Simulation summary

BiInAgCo (space group Pmn21, #31) (ε_[100] = -2.25%, uniaxial) was studied in DFT (LDA), where its density of states within about 0.2 eV of the Fermi level equals 0.587 states/eV per atom, its energy relative to the unstrained cell equals 2.116 meV/atom and its uniaxial stress, positive in tension equals -1.440 GPa.
Within MS-PBEl, Au4NbMg3 (space group P4/mmm, #123) ((001) biaxial strain, ε = +2%) (remark: doubtful: the k-mesh, or the interpolation on it, may be too coarse) is found to have a density of states within about 0.2 eV of the Fermi level of 0.400 states/eV per atom.